First-principles data

- Ta$_2$TiSi$_2$C$_5$ (P3m1, trigonal), pressurized to 5 GPa: DFT-HSE06 electronic density of states near the Fermi level (within about 0.2 eV) 0.188 states/eV per atom
- CsMg$_3$ZnPAs$_2$ (Pmm2, orthorhombic): DFT-r2SCAN a 4.276 Å, unit-cell edge length b 4.428 Å, c lattice constant 10.69 Å, density 3.710 g cm⁻³, mean nearest-neighbour distance 2.731 Å, minimum distance from Zn to its nearest neighbors 2.491 Å